When Y2AlSb (Amm2) is calculated with r²SCAN+rVV10, the ε2 at 3 eV excluding the intraband (Drude) term is 14 and the ε2 at 5 eV excluding the intraband (Drude) term is 9.3. We ran r2SCAN on Zr3Ru (No. 123) and found that its ε2 at 3 eV excluding the intraband (Drude) term is 17 and its ε2 at 5 eV excluding the intraband (Drude) term is 10. When TiFeNiZn (No. 216) is calculated with r2SCAN, the ε2 at 0.5 eV excluding the intraband (Drude) term is 110, the ε2 at 0.75 eV excluding the intraband (Drude) term is 49, the ε2 at 1 eV excluding the intraband (Drude) term is 37, the ε2 at 1.25 eV excluding the intraband (Drude) term is 28, the ε2 at 1.5 eV excluding the intraband (Drude) term is 22 and the ε2 at 2 eV excluding the intraband (Drude) term is 23. When YIn2 (I41/amd) is calculated with r2SCAN, the ε2 at 0.5 eV excluding the intraband (Drude) term is 89, the ε2 at 0.75 eV excluding the intraband (Drude) term is 62, the ε2 at 1 eV excluding the intraband (Drude) term is 48, the ε2 at 1.25 eV excluding the intraband (Drude) term is 30, the ε2 at 1.5 eV excluding the intraband (Drude) term is 27 and the ε2 at 2 eV excluding the intraband (Drude) term is 23. When IrGaB (No. 63) is calculated with r2SCAN, the ε2 at 3 eV excluding the intraband (Drude) term is 16 and the ε2 at 5 eV excluding the intraband (Drude) term is 13. We ran r2SCAN on ZrFe5B2 (No. 71) and found that its ε2 at 3 eV excluding the intraband (Drude) term is 15 and its ε2 at 5 eV excluding the intraband (Drude) term is 8.1. We ran r2SCAN on ScWCr4 (No. 216) and found that its ε2 at 0.5 eV excluding the intraband (Drude) term is 17, its ε2 at 0.75 eV excluding the intraband (Drude) term is 22, its ε2 at 1 eV excluding the intraband (Drude) term is 26, its ε2 at 1.25 eV excluding the intraband (Drude) term is 35, its ε2 at 1.5 eV excluding the intraband (Drude) term is 48 and its ε2 at 2 eV excluding the intraband (Drude) term is 49. When ZrNiPd (C2/m) is calculated with r2SCAN, the ε2 at 3 eV excluding the intraband (Drude) term is 20 and the ε2 at 5 eV excluding the intraband (Drude) term is 12. When La2PdPt3Sn2 (No. 156) is calculated with r2SCAN, the ε2 at 3 eV excluding the intraband (Drude) term is 10 and the ε2 at 5 eV excluding the intraband (Drude) term is 8.6. When La4Ir2Ag (No. 166) is calculated with r²SCAN+rVV10, the ε2 at 3 eV excluding the intraband (Drude) term is 9.9 and the ε2 at 5 eV excluding the intraband (Drude) term is 6.5. When CaPt2Zn3 (No. 191) is calculated with r2SCAN, the ε2 at 0.5 eV excluding the intraband (Drude) term is 101, the ε2 at 0.75 eV excluding the intraband (Drude) term is 48, the ε2 at 1 eV excluding the intraband (Drude) term is 27, the ε2 at 1.25 eV excluding the intraband (Drude) term is 24, the ε2 at 1.5 eV excluding the intraband (Drude) term is 17 and the ε2 at 2 eV excluding the intraband (Drude) term is 9.7. When CuZn (No. 62) is calculated with r2SCAN, the ε2 at 3 eV excluding the intraband (Drude) term is 9.7 and the ε2 at 5 eV excluding the intraband (Drude) term is 5.3. When FeCo3Al4 (No. 123) is calculated with r2SCAN, the ε2 at 3 eV excluding the intraband (Drude) term is 9.6 and the ε2 at 5 eV excluding the intraband (Drude) term is 10. We ran r2SCAN on Mg6Pd7Al16 (Fm-3m) and found that its ε2 at 0.5 eV excluding the intraband (Drude) term is 89, its ε2 at 0.75 eV excluding the intraband (Drude) term is 45, its ε2 at 1 eV excluding the intraband (Drude) term is 45, its ε2 at 1.25 eV excluding the intraband (Drude) term is 47, its ε2 at 1.5 eV excluding the intraband (Drude) term is 43 and its ε2 at 2 eV excluding the intraband (Drude) term is 22. When TaNbP (No. 62) is calculated with r2SCAN, the ε2 at 3 eV excluding the intraband (Drude) term is 16 and the ε2 at 5 eV excluding the intraband (Drude) term is 11. When Ca2YS3 (No. 71) is calculated with r2SCAN, the ε2 at 3 eV excluding the intraband (Drude) term is 0.31 and the ε2 at 5 eV excluding the intraband (Drude) term is 4.2. We ran r²SCAN+rVV10 on SrSb5 (C2/m) and found that its ε2 at 3 eV excluding the intraband (Drude) term is 9.3 and its ε2 at 5 eV excluding the intraband (Drude) term is 6.3. We ran r2SCAN on VPt3 (Pm-3m) and found that its ε2 at 0.5 eV excluding the intraband (Drude) term is 59, its ε2 at 0.75 eV excluding the intraband (Drude) term is 54, its ε2 at 1 eV excluding the intraband (Drude) term is 34, its ε2 at 1.25 eV excluding the intraband (Drude) term is 31, its ε2 at 1.5 eV excluding the intraband (Drude) term is 40 and its ε2 at 2 eV excluding the intraband (Drude) term is 34. We ran r2SCAN on Cr2Ir (No. 227) and found that its ε2 at 3 eV excluding the intraband (Drude) term is 21 and its ε2 at 5 eV excluding the intraband (Drude) term is 13. When USbAs (No. 129) is calculated with r2SCAN, the ε2 at 3 eV excluding the intraband (Drude) term is 13 and the ε2 at 5 eV excluding the intraband (Drude) term is 10. When Zr2CrCo3 (No. 166) is calculated with r2SCAN, the ε2 at 3 eV excluding the intraband (Drude) term is 17 and the ε2 at 5 eV excluding the intraband (Drude) term is 9.2. We ran r2SCAN on TiRh2Cd (No. 123) and found that its ε2 at 0.5 eV excluding the intraband (Drude) term is 45, its ε2 at 0.75 eV excluding the intraband (Drude) term is 45, its ε2 at 1 eV excluding the intraband (Drude) term is 38, its ε2 at 1.25 eV excluding the intraband (Drude) term is 35, its ε2 at 1.5 eV excluding the intraband (Drude) term is 34 and its ε2 at 2 eV excluding the intraband (Drude) term is 23. When Mg3PdGa12 (P4/mmm) is calculated with r2SCAN, the ε2 at 3 eV excluding the intraband (Drude) term is 9.6 and the ε2 at 5 eV excluding the intraband (Drude) term is 3.2. When Ir2CoSi (No. 63) is calculated with r2SCAN, the ε2 at 0.5 eV excluding the intraband (Drude) term is 55, the ε2 at 0.75 eV excluding the intraband (Drude) term is 37, the ε2 at 1 eV excluding the intraband (Drude) term is 28, the ε2 at 1.25 eV excluding the intraband (Drude) term is 23, the ε2 at 1.5 eV excluding the intraband (Drude) term is 23 and the ε2 at 2 eV excluding the intraband (Drude) term is 20.